Within SCAN, Ti$_{4}$CSe (F222) is found to have an atomic volume of 16.5 Å³ per atom.